{"formula": "amorphous InGaZnO4 (cooled at 3 K/ps)", "case": "Ga atom (bonded to 4 O; 3.08 Å from the defect) at interstitial H (charge -1; as H on metal; nearest metals Ga at 1.6 Å, Zn at 2.0 Å, Zn at 2.4 Å, Ga at 3.1 Å and Zn at 3.1 Å)", "xc": "r²SCAN", "remark": "not checked against measurements; a learned potential made the glass; usually not the lowest form at this charge; without the cell's charged background, about 0.2 eV higher per unit of positive charge; with the core hole its sign may differ", "initial-state chemical shift of the Ga 1s binding energy from its mean in the defect-free film [eV]": 0.25, "ΔEB(Ga 1s, initial state) with respect to the same site in the defect-free cell [eV]": 0.07}